Simulation summary

Crystal, Case, Theory, Remark, Energy barrier to attain the tetragonal phase [meV per formula unit]
polar orthorhombic (Pca21) HfO₂ with Al on 9.38% of the cation sites and V on 9.38% of the cation sites, "stress-free, one Hf₂₆Al₃V₃O₆₄ SQS, homogeneous ferroelectric reversal along the tetragonal-mediated path", HSE06 on r²SCAN+rVV10 geometries, not checked against measurements; the tetragonal structure is distorted; the reversed state isn't stable, 4.5